TiSn3SSe7 (P3m1, trigonal), (0001) plane strained biaxially by -1.5% / r2SCAN+D3(BJ) / volume 24 Å³ per atom
C4H9As7 (P21/m, monoclinic) / r2SCAN+D3(BJ) / calculated band gap 0.0 eV
KVO2 (C2/m, monoclinic) / r2SCAN / calculated band gap 0.0 eV
FeAu2In2 (P-3m1, trigonal) / r2SCAN / density of states within about 0.2 eV of the Fermi level 0.370 states/eV per atom / spin polarisation near the Fermi level -37.03 % / largest spin moment on one atom 3.169 μB
V2CoIrSi2 (P-4m2, tetragonal), under uniaxial strain of +2% in the [110] direction / HSE06 / volume 14 Å³ per atom
Fr2CuCl5 (P4/mmm, tetragonal), (001) plane strained biaxially by -0.75% / r2SCAN / strain normal to the (001) plane 0.573 %
CdHgO2 (P4/nmm, tetragonal) / PBEsol+SOC / density of states within about 0.2 eV of the Fermi level 0.140 states/eV per atom
W2SO5 (P4mm), +1.2% shear strain between [001] and [110] / PET-OMat-S (machine-learned potential) / energy relative to the unstrained cell 0.067 meV/atom / shear stress 0.096 GPa